First-principles data

Q: What does DFT-PBEsol give for the band of the Si-O stretch of OH bonded to Si (mixed with the bend of OH bonded to Si; motion of the slab's own bonds; the lower in wavenumber of 2 such; 3 modes per cell) at the reacting site before the step Sn-O-H* + HfCl4 → Sn-O-HfCl3* + HCl (earlier: SnCl4 binds at O-H and loses Cl as HCl, then H2O replaces the grafted group's Cl with OH, releasing HCl (three times)) on hydroxylated (101) face of α-cristobalite SiO2 with 4.9 OH nm⁻² present as single silanols (1.6 nm² cell) (remark: such values missed their lab check in r2SCAN+rVV10)?
A: The harmonic band position averaged over modes with intensities as weights is 899 cm⁻¹.